compound & space group & theory & remark & ΔE_mix vs. Pm-3m Ni3Ge and Pm-3m Ni3Ga [meV atom⁻¹] \\
\hline
Ni9Ga2Ge & P-3m1 & DFT (LDA) & doubtful: it includes the strain energy of another functional's geometry & 0.094 \\
GaGe2Ni9 & P-3m1, trigonal & PBEsol+SOC & doubtful: it includes the strain energy of another functional's geometry & -0.560 \\